## NbH(CH3)2Cl2···AlH2(CH3) product complex formed by gas-phase ligand exchange between Nb(CH3)3Cl2 and AlH3, multiplicity = 1
ωB97X-D3(BJ) results
length of the Nb–C bond that is cleaved in the reaction: 4.18 Å
bond order (Mayer) of the Nb–C bond broken on going from reactants to products: 0.00
length of the Al–H bond that is cleaved in the reaction: 2.22 Å
bond order (Mayer) of the Al–H bond broken on going from reactants to products: 0.11
separation of the niobium and hydrogen atoms between which the reaction forms a bond: 1.73 Å
bond order (Mayer) of the Nb–H bond formed on going from reactants to products: 0.85